Simulation summary

Task: estimate the HSE06 (VASP, unrelaxed) result for sample 22 of the contact of amorphous Ti₀.₅₀Si₀.₅₀ on silicon with Si replaced by B at plane 4, site 2 (4 Si neighbours).
Answer: segregation energy E_seg from the bulk -0.4 eV and change in electron barrier height (ΔΦ_B,n) 1.097 eV

Q: What does r2SCAN (our DFT code, on VASP's structure) give for sample 14 of the contact of amorphous Ti₀.₅₀Si₀.₅₀ on silicon with Si replaced by As at plane 3, site 4 (4 Si neighbours)?
A: The segregation energy E_seg from the bulk is -0.82 eV and the change in electron barrier height (ΔΦ_B,n) is -0.07 eV.